Computed values

| Crystal | Symmetry | Case | Method | Remark | WF [eV] |
|---|---|---|---|---|---|
| (10-10)-oriented Pd2NiAu surface | R-3m | 7.9 Å film | HSE | - | 4.82 |
| IrPt3Sb8 | R-3 | (0001) surface, 7.5 Å film | MS-B86bl | - | 4.40 |
| (100)-oriented SrNi2Si surface | Pmmn | 6.0 Å film | DFT-LDA | - | 3.58 |
| (100)-oriented Mg3Rh2Zn4 surface | C2/m | 8.3 Å film | HSE | - | 3.70 |
| Y2ScZn | P4mm | (110) surface, 12.1 Å film | r2SCAN-L | - | 3.06 |
| (11-20)-oriented Mg6Pd2Cu surface | P-3m1 | 6.9 Å film | HSE | - | 3.87 |
| (001)-oriented Ag3Te2 surface | P-421m | 15.4 Å film | GGA-PBEsol | - | 4.98 |
| (110)-oriented Ti5Mo surface | P-1 | 5.3 Å film | GGA-PBEsol | - | 3.81 |
| (111)-oriented Ir6Al2B surface | Fm-3m | 18.1 Å film | HSE | - | 5.31 |
| (100)-oriented MgTiNi surface | P4/nmm | 7.5 Å film | GGA-PBEsol | - | 3.80 |
| LaYInGa | - | (110)-oriented film, about 8 Å thick, with Sn for the outermost In | HSE | - | 3.67 |
| AsP | - | neutral P vacancy in a sheet, 32-atom cell | HSE | doubtful: a missing or small moment may come from starting with too little spin, or none | 5.43 |